single Cu impurity in carbon-doped silicon oxide (SiCOH) with 25% CH2 bridging, total cell charge -1, mean over cells of the lowest-energy site
functional: r2SCAN meta-GGA
remark: this method missed its lab check; the glass is a bond-switching model
distance from Cu to its nearest neighbor: 1.50 Å

additional copper atom in the amorphous ZrO2 matrix, total cell charge +1, mean over cells of the lowest-energy site
functional: r2SCAN meta-GGA
remark: this method missed its lab check; a learned potential made the glass
distance from Cu to its nearest neighbor: 1.92 Å

additional copper atom in the amorphous MgAl2O4 matrix, total cell charge -1, mean over cells of the lowest-energy site
functional: r2SCAN meta-GGA
remark: this method missed its lab check; a learned potential made the glass
distance from Cu to its nearest neighbor: 2.12 Å

interstitial Cu atom in normal-density a-SiO2 generated by bond switching, total cell charge +2, mean over cells of the lowest-energy site
functional: r2SCAN meta-GGA
remark: this method missed its lab check; the glass is a bond-switching model
distance from Cu to its nearest neighbor: 1.96 Å

an extra Cu atom in amorphous Hf2Si2O5N2, charge -1, mean over cells' lowest sites
functional: r2SCAN meta-GGA
remark: this method missed its lab check; a learned potential made the glass
distance from Cu to its nearest neighbor: 1.98 Å

extra Cu atom in OSG (SiCOH) with a CH3:Si ratio of 1:3, total cell charge +1, mean over cells of the lowest-energy site
functional: r2SCAN meta-GGA
remark: this method missed its lab check; the glass is a bond-switching model
distance from Cu to its nearest neighbor: 1.89 Å

an extra Cu atom in amorphous Zr2Al2O7, charge -1, mean over cells' lowest sites
functional: r2SCAN meta-GGA
remark: this method missed its lab check; a learned potential made the glass; charge or spin leaves the guest in some cells
distance from Cu to its nearest neighbor: 1.91 Å

additional copper atom in the amorphous GeS2 matrix, total cell charge +1, mean over cells of the lowest-energy site
functional: r2SCAN meta-GGA
remark: this method missed its lab check; a learned potential made the glass; the guest binds to a flaw of the glass in some cells
distance from Cu to its nearest neighbor: 2.20 Å